DFT results

- In2Ir(010) slab [Fddd], film thickness 10.0 Å: DFT (PBE) density of states within about 0.2 eV of the Fermi level 0.582 states/eV per atom
- D0a NbNi3(100) slab, film thickness 4.2 Å: r2SCAN meta-GGA work function 4.8 eV